DFT results

HSE06 hybrid DFT predicts that Hf5C4S (No. 166) has a calculated band gap Eg of 0.00 eV.